| Crystal | Symmetry | Case | lab value | Theory | Result |
|---|---|---|---|---|---|
| rhombohedral Ga1 P3 | R3̄m | - | - | HSE | density of states within about 0.2 eV of the Fermi level 0.087 states/eV per atom |
| 2H-SiC | P6₃mc | sheared by +3% between the [11̄00] and [0001] axes | unstrained SiC (4H, P63mc): thermal conductivity = 4.9 W/(cm K) (300 K), thermal conductivity = 345 W/(m K) (single crystal, along c, 300 K, semi-insulating); unstrained SiC (6H, P63mc): thermal conductivity = 490 W/(m K) (single crystal, in the basal plane, 300 K, high purity) | GGA-PBEsol | lowest optical phonon at the zone centre (negative if imaginary) 253.1 cm⁻¹; mean lattice thermal conductivity at 300 K 482.0 W/(m K); lattice thermal conductivity across the c axis at 300 K 504.1 W/(m K); lattice thermal conductivity along the c axis at 300 K 437.8 W/(m K); mean lattice thermal conductivity at 300 K with a single isotope of each element 544.8 W/(m K) |
| rhombohedral Cd1 I1 Li1 Se1 | R3m | - | - | PET-OMat-S (machine-learned potential) | lowest optical phonon at the zone centre (negative if imaginary) 31.69 cm⁻¹ |
| orthorhombic Ba2 O3 Sr1 | Cmcm | - | - | LDA | energy of mixing from BaO and SrO in the P63/mmc structure 14.31 meV/atom |